Calculated properties

- amorphous InGaZnO4 of low density (4.75 g/cm³), O atom (neighbours Zn at 1.93 Å (which has 3 O), In at 2.09 Å (4 O), In at 2.09 Å (5 O); 2.86 Å from the defect) at an O vacancy holding one H (charge +1; as H on metal; the missing O was bonded to 2 In, 1 Ga and 1 Zn; nearest metals Zn at 2.1 Å, Ga at 2.2 Å, In at 2.6 Å, In at 2.7 Å and Ga at 3.3 Å): r²SCAN ΔSCF (remark: not checked against measurements; a learned potential made the glass; without the cell's charged background, about 0.2 eV higher per unit of positive charge) core-level O 1s binding-energy shift (relative to its element's mean in the defect-free film) 0.55 eV